DFT results

compound; case; functional; remark; ¹⁷O quadrupole coupling C_Q (eQV_zz/h) [MHz]
amorphous InGaZnO4 cooled from the melt at 3 K/ps; O atom (bonded to 2 In and 1 Ga at 1.85 to 2.20 Å), quenched, defect-free, sample ID 4; r2SCAN with semicore states; "such values missed their lab check; a learned potential made the glass"; 5.29